At the r²SCAN level, monoclinic Mg2ScCrO6 (C2/m) (cell parameters taken from Mg2ScMoO6) shows a mean nearest-neighbour (NN) spacing of 1.956 Å and an average distance from the Cr site to its 6 nearest neighbors of 1.908 Å. At the r²SCAN level, monoclinic ZnSn2O5 (C2/c) (cell parameters taken from ZnGe2O5) shows a mean nearest-neighbour (NN) spacing of 1.861 Å and an average distance from the Sn site to its first coordination shell of 1.927 Å. At the r²SCAN level, tetragonal LaRuGe3 (I4mm) (cell parameters taken from LaFeGe3) shows a mean nearest-neighbour (NN) spacing of 2.532 Å and an average distance from the Ru site to its 5 nearest neighbors of 2.391 Å. At the r²SCAN level, trigonal La2Au6Tl (P-3m1) (cell parameters taken from La2Au6Al) shows a mean nearest-neighbour (NN) spacing of 2.861 Å and an average distance from the Tl site to its 6 nearest neighbors of 2.764 Å. At the r²SCAN level, monoclinic Bi2TaNbO8 (P2/c) (cell parameters taken from Bi2TaVO8) shows a mean nearest-neighbour (NN) spacing of 1.921 Å and an average distance from the Nb site to its 4 nearest neighbors of 1.836 Å. At the r²SCAN level, Tl4SnSe8 (R3m) (-2.25% uniaxial strain along [0001], other dimensions held) shows a mean nearest-neighbour (NN) spacing of 2.696 Å, a distance from selenium to the closest atom in its first coordination shell of 2.641 Å and a distance from Se to its farthest first-shell neighbor of 2.919 Å. At the r²SCAN level, rhombohedral HfPtNi2Al4 (R3m) (cell parameters taken from TiPtNi2Al4) shows a mean nearest-neighbour (NN) spacing of 2.439 Å and an average distance from the Hf site to its 14 nearest neighbors of 2.852 Å. At the GGA-PBEsol level, cubic BaSrInVO6 (F-43m) (cell parameters taken from BaSrCoVO6) shows a mean nearest-neighbour (NN) spacing of 2.005 Å and an average distance from the In site to its 6 nearest neighbors of 2.017 Å.